Calculated properties

* tetragonal Cu2CdGeS4 (copper cadmium germanium sulfide) [#121]: r²SCAN formation energy -0.52 eV per atom
* orthorhombic CoFeTa4O12 [#65]: r²SCAN+U formation energy -2.84 eV per atom
* monoclinic K4B2O5 [#15]: r²SCAN formation energy -2.24 eV per atom
* monoclinic BaBiF5 [#15]: r²SCAN formation energy -3.32 eV per atom
* orthorhombic Ba3CoRu2O9 [#63]: r²SCAN+U formation energy -2.18 eV per atom
* Y3HfN4 [Cmmm]: r²SCAN formation energy -1.97 eV per atom
* La3CoO6 [Cmc21]: r²SCAN+U formation energy -3.15 eV per atom
* CdI2-type cobalt(IV) oxide: r²SCAN+U+rVV10 formation energy -0.81 eV per atom
* triclinic Na2Zn(SeO4)2·2H2O [#2]: r²SCAN formation energy -1.23 eV per atom
* monoclinic FeV2O6 [#15]: r²SCAN+U formation energy -2.19 eV per atom; vs expt.: FeV2O6 (phase not stated): formation enthalpy = -2.187 eV/atom (298 K)
* monoclinic TlSbP2S6 [#4]: r²SCAN+rVV10 formation energy -0.39 eV per atom
* monoclinic Bi2IrO6 [#7]: r²SCAN formation energy -1.05 eV per atom